First-principles data

With r²SCAN, we obtain for the (11-20) surface of Ta2Nb3Mo2 in R-3m a work function φ of 4.6 eV.
With r²SCAN, we obtain for the (111) surface of TaRu2 in Pnma an E$_{surf}$ of 3.0 J/m^2.
Calculations on wurtzite-stannite copper cadmium germanium sulfide in Pmn2$_1$, orthorhombic with perturbation theory (r2SCAN) yield a high-frequency dielectric constant ε$_∞$ used in the AMSET calculation of 7.9.
Calculations on ilmenite-type CaPbO3 in R-3 with r2SCAN+U yield a bulk modulus of 117 GPa.
With r²SCAN, we obtain for Fe6Ga in R-3m a shear modulus of 71 GPa and a Young's modulus (Y) of 186 GPa.
Calculations on CaTi4O9 in P4/n with r2SCAN+rVV10 yield a formation energy of -3.3 eV per atom.
With r²SCAN, we obtain for Sr5Ti5O13 in P-1 a calculated band gap of 0.0 eV.
With AMSET (r2SCAN's bands fitted to HSE06's, with spin-orbit coupling), we obtain for MgCd$_2$O$_3$ in P$\bar{3}$m1, trigonal (temperature: 300, bands: hse06, carriers: holes, doping: 19) an AMSET-calculated hole mobility μ$_h$ at room temperature of 22.4 cm²/(V s), a hole mobility μ$_h$ at room temperature along the second-highest-mobility axis (AMSET) of 16 cm²/(V s), a polar optical phonon (POP) fraction of intrinsic hole scattering at room temperature of 91 %, a polar optical phonon scattering rate of holes in the pure crystal at room temperature of 63.8 per ps, a hole drift mobility μ computed using AMSET at a carrier density of 10¹⁹ cm⁻³ and 300 K of 20 cm²/(V s) and a σ (p = 10¹⁹ cm⁻³, 300 K, AMSET) of 32 S/cm.
Calculations on PbSi3Te4 in R3m (gap: own, wavelength: 248, period: 100, width: 30, height: 150) with Meep, on r2SCAN+rVV10 yield an extinction ratio of the wire grid at 248 nm of 23.0 dB and a WGP transmittance at 248 nm of 47 %.
With the Boltzmann equation for a metal (r2SCAN, scaled by Ziman's formula, with PBEsol's spin-orbit correction), we obtain for Zr$_5$InPb$_3$ in P6$_3$/mcm, hexagonal a phonon-limited resistivity at 77 K from the Ziman formula (r2SCAN, including any spin-orbit correction) of 14.95 micro-ohm cm.
Calculations on the (11$\bar{2}$3) TmMg$_3$Au$_2$ surface in P$\bar{6}$2m, hexagonal with r²SCAN yield an E$_{surf}$ of 1.1 J/m^2.
Calculations on Pr$_2$CF$_2$ in P$\bar{3}$m1, trigonal with HSE06+D3 yield a formation energy of -2.4 eV per atom.